Simulation summary

Within r2SCAN+rVV10, a surface Ru atom (bonded to 6 Al and 4 Ru, and to Mg of the adsorbate; level with the adsorbate-free surface's top heavy atom; one of 2 alike) beside reacted MgCp2 (split into C5H5Mg (on Al and Ru) and C5H5 (on Ru)) on bare RuAl(110) (coverage 1.00 per nm²) (remark: other products may be lower) is found to have a shortest Ru–Al bond length of 2.54 Å, a distance from Ru to its farthest bonded Al neighbor of 2.61 Å, a minimum Ru–Ru bond length of 2.95 Å, a max. Ru-Ru bond distance of 3.01 Å and a substrate–adsorbate bond distance d(Ru–Mg) of 2.94 Å.